DFT results

compound & symmetry & case & functional & remark & calculated widest DOS gap near the Fermi level E_F [eV] & calculated electronic gap between occupied and empty levels [eV] \\
\hline
triclinic K₂MnHgCl₆ & P1̄, No. 2 & I replacing Cl (ICl) (site 2 of 3), 1 of 18 replaced & HSE06 & not the ground state; doubtful: this method may have relaxed the cell to another structure than the given one & 2.812 & 2.812 \\
MgCdZnO3 & P63mc & neutral O vacancy (next to 1 Mg and 3 Zn), 48-atom cell & HSE06 & - & 0.598 & 0.598 \\